Simulation summary

Crystal & Symmetry & Method & Net magnetic moment [μB/atom] \\
\hline
I₆NiTl₂ & C2/m & r²SCAN+U+rVV10 & 0.02 \\
CaNb(BO3)2 & R-3 & r2SCAN & 0.10 \\
CCrGaNb & P3̄m1 & r2SCAN & 0.00 \\
Eu3BiHf4O14 & R-3m & r2SCAN & 0.82 \\